First-principles data

We ran DD-PBE0 on HSE06 geometries on the Ti–vacancy complex (Ti_Hf–Va_O) in monoclinic hafnium(IV) oxide (charge 0, spin 1, on the O site with 3 Hf at a mean 2.08 Å, about C1 symmetry, nucleus: Hf with 6 O at 2.01 to 2.24 Å, 3.35 Å from the atom with the most spin) (remark: hardly checked against measurements for such a metal; the isotropic part lacks core polarization) and found that its ¹⁷⁷Hf isotropic hyperfine parameter a_iso is 25.2 MHz and its ¹⁷⁷Hf dipolar HFC A_dip (A∥ = A_iso + 2A_dip) is 4.15 MHz.